Simulation summary

Al<sub>15</sub>Rh<sub>7</sub>Ti<sub>8</sub> (Imm2) by DFT-r2SCAN → density of states at the Fermi level 0.54 per eV per atom
In3NpF7 (Cm) by r2SCAN+U → distance between the nearest neptunium and fluorine atoms 2.16 Å, distance between the nearest indium and fluorine atoms 2.31 Å